First-principles data

Crystal  Symmetry  System  Functional  Remark  Result
amorphous SiO2 with 4.1 Si-CH3 per nm²  -  band of the symmetric C-H stretch of CH3 bonded to Si (6 modes per cell), cell covering 1.5 square nanometres  rev-vdW-DF2  one small patch, and a learned potential made the glass  average bond length for the stretching mode 1.101 Å
a-Si3N4  -  one Ar atom, lowest-energy site in one cell, centered 2.69 Å from the nearest atom of the pristine glass, shortest contact Ar–N 2.77 Å  r2SCAN+rVV10  not checked against measurements; a learned potential made the glass  dissolution energy (referenced to the free gas, negative if favorable) 0.93 eV; change in zero-point energy on dissolution 0.03 eV
fluorite CoSi2 Σ11 (113)[1-10] STGB containing Ag substituted for Co  -  number of solute atoms per unit GB area = 2.13 nm⁻²  r2SCAN + Landauer transport  this method missed its lab check on pure metals' clean boundaries; may not be converged  segregation-induced change in GB specific resistance 0.48 fΩ m²; specific resistance 2.47 fΩ m²; average electron reflection coefficient 66.4 %; Landauer conductance per unit area 0.2694 ×10¹⁵ S/m²
hexagonal TaN  P-6m2, hexagonal  freestanding 0.73 nm thick membrane with (11-20) surface orientation, made, decomposed using atomic-sphere projections, conduction along [0001] at 300 K, film of 5 atomic planes  r²SCAN  magnetic here, unlike the bulk, perhaps spuriously; functionals differ widely on its moments; very sensitive to the Fermi level  proportion of the total ballistic conductance G_bal on the Ta and N atoms of plane 1 from the top 30.9 %; proportion of the total ballistic conductance G_bal on the Ta and N atoms of plane 2 from the top 15.0 %; proportion of the total ballistic conductance G_bal on the Ta and N atoms of plane 3 from the top 8.6 %; proportion of the total ballistic conductance G_bal on the Ta and N atoms of plane 4 from the top 15.0 %; proportion of the total ballistic conductance G_bal on the Ta and N atoms of plane 5 from the top 30.5 %
gas-phase dissociative electron attachment e⁻ + InMeCl2 → InCl2 + CH3⁻  -  -  r2SCAN-D4//ωB97X-D3(BJ)  not checked against measurements  0 K thermochemical threshold energy 2.53 eV
gas-phase reaction NbMeF4 → NbF4 + Me  -  -  ωB97M(2)//PBE0-D3(BJ)  not checked against measurements  BDE at 298 K 233.7 kJ/mol
amorphous In-Zn-O with In:Zn = 2:1  -  In atom (bonded to 6 O at 2.08 to 2.27 Å), melt-quench model no. 1, without defects  r²SCAN  such values missed their lab check, which had only other elements; a learned potential made the glass  ¹¹⁵In C_Q 112 MHz; EFG asymmetry parameter η 0.57
gaseous CoOI2  -  name: diiodooxocobalt  ωB97M-V//ωB97X-D3(BJ)  a ground state's spin is unsure  ΔE for cation relaxation from the neutral equilibrium structure to a rearranged structure -1.05 eV
gas-phase dissociation IrMeF3 → IrF3 + CH3  -  -  ωB97M-V//ωB97X-D3(BJ)  not checked against measurements; a ground state's spin is unsure  D_0 2.09 eV
the gas-phase reaction Sr(dmamp)2 → Sr(dmamp) + dmamp  -  dmamp: 1-dimethylamino-2-methyl-2-propoxo  a collision-limit estimate on ωB97M-V//PBE0-D3(BJ)  not checked against measurements  maximum possible log10 k∞ at 200 °C, k∞ in s⁻¹ -27.3; maximum possible log10 k∞ at 300 °C, k∞ in s⁻¹ -18.8; maximum possible log10 k∞ at 400 °C, k∞ in s⁻¹ -12.8
gaseous Ru(PhEt)(cod)  -  name: (1,5-cyclooctadiene)(ethylbenzene)ruthenium  ωB97M-V//ωB97X-D3(BJ)  -  E(cation, optimized) − E(cation, neutral geometry) -0.70 eV
a-InGaZnO4 cooled at a rate of 3 × 10¹² K/s  -  O atom (neighbours Ga at 1.90 Å (which has 4 O), Ga at 2.06 Å (5 O), In at 2.17 Å (5 O), In at 2.27 Å (5 O); 3.26 Å from the defect) at an O vacancy (charge +2; the missing O was bonded to 1 In, 1 Ga and 2 Zn; nearest metals Zn at 2.1 Å, Zn at 2.2 Å, Ga at 2.2 Å, In at 2.3 Å and Ga at 2.9 Å)  r2SCAN with half a core hole  such values missed their lab check; a learned potential made the glass  O K-edge NEXAFS onset shift referenced to the same atom without the defect 0.45 eV; centre-of-gravity shift of the O K-edge absorption spectrum with respect to the same atom in the defect-free cell 0.19 eV
polar orthorhombic (Pca21) ZrO2 with Si on 6.25% of the cation sites  -  (111) film at -1% biaxial strain, one quasi-random Zr30Si2O64 cell, uniform polarization reversal with oxygen crossing the cation planes, through Pbcm  r2SCAN+rVV10  -  average anion displacement relative to the cations 0.819 Å; effective anion charge averaged over the switching path -2.02 e
amorphous In-Ga-O with In:Ga = 2:1  -  O atom (bonded to 3 In and 1 Ga; 3.88 Å from the defect) at interstitial H (charge +1; as a hydroxyl; nearest metals In at 2.4 Å, In at 2.6 Å, In at 2.7 Å, In at 2.7 Å and Ga at 2.9 Å)  r²SCAN  not checked against measurements; a learned potential made the glass; without the cell's charged background, about 0.2 eV higher per unit of positive charge; with the core hole its sign may differ  ΔEB(O 1s, initial state) with respect to the pristine-film O average 0.90 eV; initial-state ΔBE(O 1s) vs. the same atom without the defect 0.22 eV
bare Mo(110)  -  surface Mo atom (bonded to 10 Mo, and to Si of the adsorbate; level with the adsorbate-free surface's top heavy atom) beside the adsorbed product of the step SiMe3(NMe2) → SiMe3* + NMe2*, coverage 0.89 per nm²  r2SCAN on r2SCAN+rVV10 geometries  the product may have lower forms  ground-state partial charge on Mo from Bader analysis 0.02 e; Bader atomic charge q(Mo) in the core-hole final state, hole charge counted -0.46 e
GaAs:S (F-43m, N_S = 3.4×10²⁰ cm⁻³, 1.56% of As sites)  -  periodically doped with neutral impurities, r2SCAN cell parameters from before doping, excluding SOC  LAK on r2SCAN geometries  the same calculation in HSE06 missed its lab check  calculated doped-minus-undoped band gap difference using the host-like band edges -0.100 eV
Ti2GaC MAX phase  P63/mmc  r2SCAN structure  r²SCAN  -  ρλ along the a axis at constant λ 12.5 ×10⁻¹⁶ Ω m²; product of bulk resistivity and electron mean free path for current along c, with constant mean free path 52.6 ×10⁻¹⁶ Ω m²; ratio λ/⟨σ⟩ of mean free path to direction-averaged conductivity (constant λ) 16.8 ×10⁻¹⁶ Ω m²
NiCl2(10-14)  -  reaction Ni* + 2 Cl* + en(g) → Ni vacancy + NiCl2(en)(g) (en = ethylenediamine) at a top Ni atom (originally bonded to 5 Cl), 1.44 nm² cell  HSE06-D3(BJ)//r2SCAN+rVV10  not checked against measurements  overall reaction energy per atom removed 0.99 eV
Ni3InN  Pm-3m  r2SCAN structure  r²SCAN  -  resistivity–mean free path product, constant-λ approximation 20.4 ×10⁻¹⁶ Ω m²
gaseous WH3Cp  -  -  ωB97M-V//ωB97X-D3(BJ)  a ground state's spin is unsure  multiplicity of the electronic ground state 3
amorphous Ga-Zn-O with Ga:Zn = 1:5  -  O atom (neighbours Ga at 1.86 Å (which has 4 O), Zn at 1.95 Å (3 O), Zn at 2.00 Å (4 O), Zn at 2.02 Å (4 O); 3.37 Å from the defect) at an O vacancy (charge +1; the missing O was bonded to 4 Zn; nearest metals Zn at 1.8 Å, Zn at 1.9 Å, Zn at 2.4 Å, Zn at 3.0 Å and Zn at 3.1 Å)  HSE06 on r2SCAN geometries  a learned potential made the glass; this form is never the stable one in HSE06  s-projected atomic spin population (PAW sphere) 0.004 electrons; p contribution to the atom's net spin in its projector augmented-wave (PAW) sphere 0.033 electrons
dissociation of gaseous Al(OH2) into Al and H2O  -  -  B2GP-PLYP-D3(BJ)//ωB97X-D3(BJ)  not checked against measurements; a structure keeps a stray imaginary mode; the neutral has a lower form  D_0 0.30 eV
H-loss channel forming AsH⁻ in DEA to gaseous AsH2  -  -  CCSD(T)//ωB97X-D3(BJ)  not checked against measurements  0 K thermochemical threshold energy 1.87 eV
PH3* ⟶ PH2* + H* at the Ni-terminated (100) facet of δ-phase Ni2Si (lattice constants b < a < c)  -  -  r2SCAN+rVV10//rev-vdW-DF2  the same calculation in rev-vdW-DF2 missed its lab check  Ea from the adsorbed reactant 0.06 eV; TS energy vs. gas-phase reactant -1.65 eV
H-covered Si(110)  -  reaction SiHCl(g) + H* → SiH2Cl* (insertion in a surface bond) at a surface Si atom, 1.25 nm² cell  transition-state theory on HSE06-D3(BJ)//r2SCAN+rVV10  not checked against measurements  log₁₀ of the rate of crossing the barrier from the gas, per free site, in s⁻¹, at p = 1 Torr and T = 1000 °C 4.3; log₁₀ of the first-order rate constant for reaction from the adsorbed state, in s⁻¹, at 400 °C 11.4; log₁₀ of the first-order rate constant for reaction from the adsorbed state, in s⁻¹, at 600 °C 11.6; log₁₀ of the first-order rate constant for reaction from the adsorbed state, in s⁻¹, at 800 °C 11.8; log₁₀ of the first-order rate constant for reaction from the adsorbed state, in s⁻¹, at 1000 °C 11.9
amorphous In-Ga-Zn oxide (In:Ga:Zn = 3:1:2)  -  In atom (bonded to 6 O; 3.87 Å from the defect) at interstitial H (charge -1; as H on metal; nearest metals Ga at 1.7 Å, In at 1.9 Å, Zn at 2.2 Å, Ga at 3.0 Å and In at 3.4 Å)  HSE06 on r2SCAN geometries  such values missed their lab check, which had only other elements; a learned potential made the glass; the structure isn't a minimum in HSE06; usually not the lowest form at this charge  ¹¹⁵In C_Q 189 MHz
anatase polymorph of TiO2 with 1 In and 1 P incorporated substitutionally at Ti sites for every 8 formula units  -  most stable arrangement identified, cell fully relaxed at 0 GPa  GGA-PBEsol  the same calculation in r2SCAN+rVV10 missed its lab check; these methods wrongly put other TiO2 phases below rutile  total energy referenced to the rutile polymorph -74.3 meV per formula unit
CH3CH(CH2)CH3 overlayer on the Al-terminated (110) face of γ-TiAl  -  1.37 nm² of surface per periodic cell  optB88-vdW//rev-vdW-DF2  not checked against measurements; the surface itself rearranges; at best metastable in rev-vdW-DF2; may be far too high, as forms that rebuild the surface were set aside  mean formation energy per adsorbate at 6.6 per nm², against CH4(g) and H2(g) 3.31 eV
Al–Xe pair (neutral atoms, isolated)  -  Al → Xe (at rest), vs. E_lab, classical scattering on the repulsive part of V(r), lowest state found  scalar-relativistic r2SCAN  not checked against measurements  nuclear stopping cross section per target atom at a projectile energy of 121 eV 153 eV Å²; nuclear stopping cross section per target atom at a projectile energy of 362 eV 255 eV Å²; nuclear stopping cross section per target atom at a projectile energy of 1206 eV 424 eV Å²; nuclear stopping cross section per target atom at a projectile energy of 3617 eV 595 eV Å²
B-doped wurtzite Al0.67Sc0.33N with B on 4.17% of cation sites  -  relaxed lattice parameters and positions (zero stress), one Al30Sc16B2N48 SQS, no configurational averaging  r2SCAN+rVV10  -  effective coordination number (ECN) of N 3.4; average bond length lav of N 1.894 Å
clean (110)-oriented tungsten surface  -  one impact of a neutral 25 eV Ar atom, impact along the surface normal, target point offset 0.1 Å from the highest W, initial lateral distances 0.10 Å to top W and 1.48 Å to subsurface W (2.1 Å deep), substrate temperature 0 K, depths referenced to the highest host atom, positive inward  r2SCAN molecular dynamics  one trajectory, not a mean  distance from the projectile to the nearest atom at 1.2 fs 4.27 Å; distance from the projectile to the nearest atom at 7.1 fs 3.62 Å; distance from the projectile to the nearest atom at 13 fs 2.97 Å; distance from the projectile to the nearest atom at 19 fs 2.32 Å; distance from the projectile to the nearest atom at 25.3 fs 1.70 Å; distance from the projectile to the nearest atom at 29.6 fs 1.51 Å
Cu (111), bare  -  reaction FC6H4NH2 → C6H5FN* + H* (by C-H scission), at a gas pressure of 10 Pa, in a 0.88 nm² simulation cell  transition-state theory on optB88-vdW//r2SCAN+rVV10  r2SCAN+rVV10 missed its lab check on sticking probabilities  log10(k/s⁻¹) from the adsorbed state at 250 °C -1.0